{"formula": "tetragonal InScN2", "sg": "P4/mmm, tetragonal", "case": "Ca_Sc center, substitution level 1/8", "xc": "PET-OMAD-S (machine-learned potential)", "ΔE_sub [eV]": 2.38}
{"formula": "HfMoC", "sg": "P31m", "case": "Si substituting for C (site 1 of 2), 1 in 9", "xc": "GGA-PBE", "remark": "doubtful: it includes the strain energy of another functional's geometry", "ΔE_sub [eV]": 2.52}